Computed values

r²SCAN run on rhombohedral LaAlO3 [R-3c], interstitial H (H_i) diffusion, path: the lowest for long-range travel within one plane, charge -1 (remark: rough, as the host's stress is far from linear; a rival form or path lies close; it may have changed its form; not checked against measurements) finished: lowest migration barrier over all orientations with uniaxial stress along [100] giving +1% strain = 1.081 eV